## ZnMg$_{2}$O$_{3}$ [I4/mmm]
DFT-r2SCAN results
density-of-states mass of the electrons: 0.32 mₑ
density-of-states mass of the holes: 4.20 mₑ
electrons' least distance to the next band, among the states near their edge: 4.48 eV
electron mass in the lightest direction: 0.32 mₑ
electron mass in the heaviest direction: 0.34 mₑ
distance from the electrons' edge to the other spin's: 0.00 eV

## CuAsTe [Pnma], (100) face
RPBE results
remark: on (100), next to Cu and Te, at a higher saddle than the lowest, with the bond at 1.43 Å
transition-state energy for splitting O2 in RPBE: 1.05 eV

## SnCuKTe$_{2}$ [Pnma], (101) face
DFT-r2SCAN results
surface energy: 0.14 J/m²

## NdCsTe$_{2}$ [R$\bar{3}$m]
DFT-r2SCAN results
remark: 4f moments left out
net moment: 0.00 μB per atom

## RuMg$_{2}$Cl$_{6}$ [R$\bar{3}$], (0001) face
r²SCAN+rVV10 results
surface energy: 0.11 J/m²

## BaPb3S4 [Pm-3m], (310) surface
r²SCAN+rVV10 results
surface energy: 0.42 J/m²

## Ti8N7 [Fm-3m], (100) surface
DFT-r2SCAN results
surface energy: 1.58 J/m²

## Ru$_{3}$Pr$_{2}$Ge$_{5}$ [P4/mnc], (111) face
DFT-r2SCAN results
work function: 3.97 eV

## Ba3SrCu8Te8 [Pm]
DFT-r2SCAN results
energy of formation: -0.85 eV per atom

## Hg3Ga2Sn6I14Br2Cl8 [P-1]
HSE06+D3 results
volume: 35.6 Å³ per atom

## UMg$_{2}$N$_{3}$ [C2/m]
DFT-r2SCAN results
shear modulus: 70 GPa
Young's modulus: 181 GPa

## Ni2Pt3 [R-3m]
DFT-r2SCAN results
net moment: 0.00 μB per atom